At the DFT (PBEsol) level, cubic AlTl₂NaF₆ in Fm3̄m shows a bulk modulus of 50 GPa.

According to DFT (r2SCAN), monoclinic Cu₄Ag₂As₂Se₃S₅ in Cm has an energy of mixing from AgCu2AsS4 and AgCu2AsSe4 in the I-42m structure of 5.852 meV/atom.

At the r2SCAN+rVV10 level, the v_Cs⁰ defect in monoclinic In₂KCsI₄ in P2/m (pure-element reservoirs, 32-atom supercell) (remark: doubtful: it includes the strain energy of another functional's geometry) shows a defect formation energy of 3.5 eV.

According to DFT (PBEsol), the (100) surface of CuAl8 in I4/mmm (8.4 Å film) has a calculated band gap of 0.0 eV.

According to DFT (PBEsol), the (100) surface of PdAu4Ag3 in I4/mmm (6.1 Å film) has a surface energy of 1.3 J/m2.

According to r2SCAN+rVV10, the Li_Cu defect in tetragonal Cu₂LaSb₂Se₂O₄ in I4/mmm (substitution level 1/8) has a lattice constant a of 3.848 Å, a lattice constant c of 24.69 Å, a mean distance from the doped site to its 8 nearest neighbours of 2.602 Å and a change in volume per atom of 0.103 %.

At the PBEsol+DMFT level, Co substituting for Ru in Ru2Al3 in I4/mmm (1 in 10) shows a largest lasting moment of a d shell in the paramagnet of 0.090 μB and a largest instantaneous moment of a d shell of 1.363 μB.

According to PET-MAD-S 1.6+D3(BJ) (machine-learned potential), monoclinic SnZrHf₂S₈ in C2/m has a bulk modulus of 36 GPa.

According to HISS, the As_Ge defect (site 3 of 3) in monoclinic ordered RhGe₀.₇₅Si₀.₂₅ in Pm (substitution level 1/12) has a density of states within about 0.4 eV of the Fermi level of 0.299 states/eV per atom.

At the DFT (PBEsol) level, BaTa2As2O11 in R-3m shows a shear modulus (Hill average) of 47.48 GPa, a Young's modulus (Hill average) of 119.0 GPa, an elastic constant C11 of 185.9 GPa and an elastic constant C12 of 76.65 GPa.

According to MACE-MPA-0 (machine-learned potential), a (010) slab of monoclinic Ca₂O₂Cl₃ in C2/m (film thickness 10.0 Å) has a surface energy of 0.3 J/m2.

At the WC level, a vanadium-on-Pt substitution in rhombohedral PtCuF₆ in R3̄ (substitution level 1/4) (remark: doubtful: it includes the strain energy of another functional's geometry) shows a substitution energy of -8.5 eV.